IrNi3Si4 (Pm); DFT (LDA); electronic DOS in a window of about ±0.2 eV centered on the Fermi energy 0.268 states/eV per atom
TaNb3VN5 (R3m), at p = 4 GPa; TPSS; electronic DOS in a window of about ±0.2 eV centered on the Fermi energy 0.532 states/eV per atom
HfTe2 (P-3m1), at p = 8 GPa; DFT (LDA); electronic DOS in a window of about ±0.2 eV centered on the Fermi energy 0.334 states/eV per atom; ⟨vF⟩ 6.690 10⁵ m/s
VSn2S6 (P-3m1), +3% uniaxial deformation along [0001], cell otherwise fixed; rev-vdW-DF2; electronic DOS in a window of about ±0.2 eV centered on the Fermi energy 0.307 states/eV per atom; spin polarisation near the Fermi level 89.53 %; maximum atom-resolved spin moment 1.133 Bohr magnetons; strain energy 1.217 meV per atom; uniaxial stress (tension positive) 0.792 GPa
ThCr2Si2-type BaFe2As2; DFT-r2SCAN (remark: doubtful); electronic DOS in a window of about ±0.2 eV centered on the Fermi energy 0.600 states/eV per atom
Li2Be2CTe (P4mm); r2SCAN+D4; electronic DOS in a window of about ±0.2 eV centered on the Fermi energy 0.154 states/eV per atom
Li2CrO2 (P-3m1); vdW-DF; electronic DOS in a window of about ±0.2 eV centered on the Fermi energy 0.897 states/eV per atom; spin polarisation near the Fermi level 100 %; maximum atom-resolved spin moment 3.719 Bohr magnetons
HfZrTiTe6 (P3m1), biaxially strained by +1.5% in the (0001) plane, cell otherwise fixed; DFT (LDA); electronic DOS in a window of about ±0.2 eV centered on the Fermi energy 0.389 states/eV per atom